Calculated properties

We ran hybrid DFT (HSE06) on tetragonal GaCrVO6 (P42nm, tetragonal) and found that its calculated smallest direct band-gap energy Eg,dir is 1.50 eV. We ran hybrid DFT (HSE06) on Ni2FeTi3(PO4)6 (R3) and found that its calculated smallest direct band-gap energy Eg,dir is 0.97 eV.